1. cubic BaVO3: PBE net magnetization 0.00 μ_B/atom
2. KGaGe (No. 187): r2SCAN mean atomic volume 27.9 Å³/atom